Computed values

Y3W2N6 (space group I4/mmm) | r2SCAN | Y-4d N(EF) per eV per Y atom: 0.16 | W-5d N(EF) per eV per W atom: 0.59 | N-2p N(EF) per eV per N atom: 0.099